Computed values

* Ti3ON (space group R-3), compare: mixture: DFT-LDA calculated band gap in LDA 0.00 eV